compound, space group, functional, C_abs/V of a small sphere in water (400–700 nm) [μm²/μm³], C_abs/V of a small sphere in water (700–1350 nm) [μm²/μm³]
SbAs₂, "C2/m, no. 12", r2SCAN+rVV10, 9.8, 6.2